Simulation summary

Ag2Ga5Mg5 (C2/m, no. 12) was studied in r2SCAN meta-GGA, where its field gradient Vzz (Ag) equals 6.58 ×10²¹ V/m² and its field gradient's asymmetry (Ag) equals 0.11. Within r2SCAN meta-GGA, PdRhSe4Ti (Cm, no. 8) is found to have a field gradient Vzz (Rh) of -1.72 ×10²¹ V/m², a field gradient's asymmetry (Rh) of 0.41, a field gradient Vzz (Ti) of -1.78 ×10²¹ V/m², a field gradient's asymmetry (Ti) of 0.30, a quadrupole coupling size (Ti) of 10.6 MHz and a highest NQR line (Ti) of 2.25 MHz. YZnGa (P-6m2) was studied in r2SCAN meta-GGA, where its field gradient Vzz (Y) equals -1.79 ×10²¹ V/m², its field gradient's asymmetry (Y) equals 0.00, its field gradient Vzz (Zn) equals 5.33 ×10²¹ V/m², its field gradient's asymmetry (Zn) equals 0.00, its quadrupole coupling size (Zn) equals 15.7 MHz and its highest NQR line (Zn) equals 4.72 MHz. Hg2NiO6Po (R-3, no. 148) was studied in r2SCAN+U, where its field gradient Vzz (Ni) equals -0.72 ×10²¹ V/m², its field gradient's asymmetry (Ni) equals 0.20, its quadrupole coupling size (Ni) equals 2.82 MHz, its highest NQR line (Ni) equals 1.42 MHz, its field gradient Vzz (Po) equals -0.96 ×10²¹ V/m² and its field gradient's asymmetry (Po) equals 0.25. Ca2PdSn2 (P4/mbm) was studied in r2SCAN meta-GGA, where its field gradient Vzz (Ca) equals 1.64 ×10²¹ V/m², its field gradient's asymmetry (Ca) equals 0.17, its quadrupole coupling size (Ca) equals 1.62 MHz, its highest NQR line (Ca) equals 0.345 MHz, its field gradient Vzz (Pd) equals 2.08 ×10²¹ V/m² and its field gradient's asymmetry (Pd) equals 0.00. NaMn(SCN)3·3H2O (P-3, no. 147) was studied in r2SCAN+rVV10, where its field gradient Vzz (O) equals -14.9 ×10²¹ V/m², its field gradient's asymmetry (O) equals 0.77, its quadrupole coupling size (O) equals 9.23 MHz, its highest NQR line (O) equals 2.53 MHz, its field gradient Vzz (N) equals -3.23 ×10²¹ V/m² and its field gradient's asymmetry (N) equals 0.22. Within r2SCAN meta-GGA, As2Au2Ba (C2/m, no. 12) is found to have a field gradient Vzz (Ba) of -2.22 ×10²¹ V/m², a field gradient's asymmetry (Ba) of 0.60, a quadrupole coupling size (Ba) of 12.7 MHz and a highest NQR line (Ba) of 6.71 MHz. Within r2SCAN+rVV10, AgB2Cl8Tl (R-3, no. 148) is found to have a field gradient Vzz (Tl) of -1.11 ×10²¹ V/m², a field gradient's asymmetry (Tl) of 0.00, a field gradient Vzz (Ag) of -1.33 ×10²¹ V/m², a field gradient's asymmetry (Ag) of 0.00, a field gradient Vzz (B) of -0.125 ×10²¹ V/m² and a field gradient's asymmetry (B) of 0.00. Ag8Au4Bi (Pmm2, no. 25) was studied in r2SCAN meta-GGA, where its field gradient Vzz (Bi) equals 18.3 ×10²¹ V/m², its field gradient's asymmetry (Bi) equals 0.03, its quadrupole coupling size (Bi) equals 187 MHz and its highest NQR line (Bi) equals 31.1 MHz. Within r2SCAN meta-GGA, ordered Y3CTe1.5Se0.5 (C2/m, no. 12) is found to have a field gradient Vzz (C) of -0.53 ×10²¹ V/m², a field gradient's asymmetry (C) of 0.04, a field gradient Vzz (Se) of 4.92 ×10²¹ V/m² and a field gradient's asymmetry (Se) of 0.42. AgMg2Nb2O8 (P-1, no. 2) was studied in r2SCAN meta-GGA, where its field gradient Vzz (Ag) equals -11.8 ×10²¹ V/m² and its field gradient's asymmetry (Ag) equals 0.14. BF5Tl (P-1, no. 2) was studied in r2SCAN meta-GGA, where its field gradient Vzz (B) equals -0.73 ×10²¹ V/m², its field gradient's asymmetry (B) equals 0.86, its quadrupole coupling size (B) equals 0.716 MHz and its highest NQR line (B) equals 0.400 MHz. LaNi2Zn4 (P42/mnm, no. 136) was studied in r2SCAN meta-GGA, where its field gradient Vzz (La) equals -10.7 ×10²¹ V/m², its field gradient's asymmetry (La) equals 0.77, its quadrupole coupling size (La) equals 53.1 MHz, its highest NQR line (La) equals 10.7 MHz, its field gradient Vzz (Ni) equals 6.73 ×10²¹ V/m² and its field gradient's asymmetry (Ni) equals 0.00. TaNi6Al (P4/mmm) was studied in r2SCAN meta-GGA, where its field gradient Vzz (Ta) equals 3.51 ×10²¹ V/m², its field gradient's asymmetry (Ta) equals 0.00, its quadrupole coupling size (Ta) equals 269 MHz, its highest NQR line (Ta) equals 57.7 MHz and its field gradient Vzz (Al) equals -0.02 ×10²¹ V/m². Ca2Ni4P3Si (P4mm, no. 99) was studied in r2SCAN meta-GGA, where its field gradient Vzz (Si) equals 2.67 ×10²¹ V/m² and its field gradient's asymmetry (Si) equals 0.00. K2LiBP2O8 (P21/c) was studied in r2SCAN meta-GGA, where its field gradient Vzz (Li) equals 0.032 ×10²¹ V/m², its field gradient's asymmetry (Li) equals 0.32, its quadrupole coupling size (Li) equals 0.031 MHz, its highest NQR line (Li) equals 0.016 MHz, its field gradient Vzz (B) equals 0.156 ×10²¹ V/m² and its field gradient's asymmetry (B) equals 0.83. Within r2SCAN meta-GGA, CSc6Se5 (C2/m, no. 12) is found to have a field gradient Vzz (C) of 0.09 ×10²¹ V/m² and a field gradient's asymmetry (C) of 0.01. Within r2SCAN meta-GGA, SrPd2Sb (Pna21) is found to have a field gradient Vzz (Sr) of 3.65 ×10²¹ V/m², a field gradient's asymmetry (Sr) of 0.53, a quadrupole coupling size (Sr) of 26.9 MHz, a highest NQR line (Sr) of 4.38 MHz, a field gradient Vzz (Sb) of 14.1 ×10²¹ V/m² and a field gradient's asymmetry (Sb) of 0.42. Within r2SCAN meta-GGA, AgLa3Ru (P-1, no. 2) is found to have a field gradient Vzz (Ru) of -12.4 ×10²¹ V/m², a field gradient's asymmetry (Ru) of 0.93, a quadrupole coupling size (Ru) of 137 MHz, a highest NQR line (Ru) of 36.7 MHz, a field gradient Vzz (Ag) of 3.91 ×10²¹ V/m² and a field gradient's asymmetry (Ag) of 0.73. Mo5TaV2W (Cmc21, no. 36) was studied in r2SCAN meta-GGA, where its field gradient Vzz (Ta) equals -3.86 ×10²¹ V/m², its field gradient's asymmetry (Ta) equals 0.87, its quadrupole coupling size (Ta) equals 296 MHz, its highest NQR line (Ta) equals 58.3 MHz, its field gradient Vzz (W) equals 2.71 ×10²¹ V/m² and its field gradient's asymmetry (W) equals 0.12. Within r2SCAN meta-GGA, BaCaCoLa2 (P4/mmm, no. 123) is found to have a field gradient Vzz (Co) of -6.97 ×10²¹ V/m², a field gradient's asymmetry (Co) of 0.00, a quadrupole coupling size (Co) of 70.8 MHz and a highest NQR line (Co) of 15.2 MHz. Ag6ScZr (Pmm2, no. 25) was studied in r2SCAN meta-GGA, where its field gradient Vzz (Sc) equals 1.01 ×10²¹ V/m², its field gradient's asymmetry (Sc) equals 0.13, its quadrupole coupling size (Sc) equals 5.36 MHz, its highest NQR line (Sc) equals 1.15 MHz, its field gradient Vzz (Zr) equals 2.93 ×10²¹ V/m² and its field gradient's asymmetry (Zr) equals 0.32. CH6F6N3P (R-3m, no. 166) was studied in r2SCAN+rVV10, where its field gradient Vzz (N) equals -9.01 ×10²¹ V/m², its field gradient's asymmetry (N) equals 0.27, its quadrupole coupling size (N) equals 4.45 MHz and its highest NQR line (N) equals 3.65 MHz. Within r2SCAN+U, BaSr3Cu8(BO3)8 (P222) is found to have a field gradient Vzz (Ba) of -4.68 ×10²¹ V/m², a field gradient's asymmetry (Ba) of 0.11, a quadrupole coupling size (Ba) of 26.7 MHz and a highest NQR line (Ba) of 13.4 MHz. C2Cr2Sc (Fddd, no. 70) was studied in r2SCAN meta-GGA, where its field gradient Vzz (Sc) equals -5.82 ×10²¹ V/m², its field gradient's asymmetry (Sc) equals 0.11, its quadrupole coupling size (Sc) equals 30.9 MHz, its highest NQR line (Sc) equals 6.62 MHz, its field gradient Vzz (Cr) equals -2.97 ×10²¹ V/m² and its field gradient's asymmetry (Cr) equals 0.14. Within r2SCAN meta-GGA, HfLi3S8Sc3 (R-3m, no. 166) is found to have a field gradient Vzz (Li) of 0.013 ×10²¹ V/m², a field gradient's asymmetry (Li) of 0.97, a quadrupole coupling size (Li) of 0.012 MHz, a highest NQR line (Li) of 0.007 MHz, a field gradient Vzz (Sc) of -0.117 ×10²¹ V/m² and a field gradient's asymmetry (Sc) of 0.41. Within r2SCAN meta-GGA, Pt2Sc2Zn3 (C2/m, no. 12) is found to have a field gradient Vzz (Sc) of -2.49 ×10²¹ V/m², a field gradient's asymmetry (Sc) of 0.30, a quadrupole coupling size (Sc) of 13.3 MHz and a highest NQR line (Sc) of 2.82 MHz. Within r2SCAN+rVV10, I4RbTlZn (P21/m, no. 11) is found to have a field gradient Vzz (Rb) of -2.43 ×10²¹ V/m², a field gradient's asymmetry (Rb) of 0.40, a quadrupole coupling size (Rb) of 7.85 MHz, a highest NQR line (Rb) of 4.03 MHz, a field gradient Vzz (Tl) of -3.84 ×10²¹ V/m² and a field gradient's asymmetry (Tl) of 0.08. ordered Hf0.25Zr0.75Fe2 (R3m, no. 160) was studied in r2SCAN meta-GGA, where its field gradient Vzz (Hf) equals 0.39 ×10²¹ V/m², its field gradient's asymmetry (Hf) equals 0.00, its quadrupole coupling size (Hf) equals 31.6 MHz and its highest NQR line (Hf) equals 6.77 MHz. Within r2SCAN meta-GGA, Ag4La3Mg (P4/mmm, no. 123) is found to have a field gradient Vzz (Mg) of 0.20 ×10²¹ V/m², a field gradient's asymmetry (Mg) of 0.00, a quadrupole coupling size (Mg) of 0.971 MHz and a highest NQR line (Mg) of 0.291 MHz. Al2O8Si2Sr (C2/c, no. 15) was studied in r2SCAN meta-GGA, where its field gradient Vzz (Sr) equals -6.07 ×10²¹ V/m², its field gradient's asymmetry (Sr) equals 0.19, its quadrupole coupling size (Sr) equals 44.8 MHz and its highest NQR line (Sr) equals 7.44 MHz. Within r2SCAN meta-GGA, H2O5Pa2Rb3 (I4/mmm, no. 139) is found to have a field gradient Vzz (H) of 0.25 ×10²¹ V/m², a field gradient's asymmetry (H) of 0.00, a quadrupole coupling size (H) of 0.017 MHz and a highest NQR line (H) of 0.013 MHz.